With r2SCAN, we obtain for FeS<sub>2</sub> in C2/m an electron effective mass m* of 1.30 mₑ. Calculations on C<sub>13</sub>H<sub>13</sub>FN<sub>2</sub>O<sub>3</sub> in P-1 with r2SCAN+rVV10 yield an electron effective mass m* of 30.00 mₑ.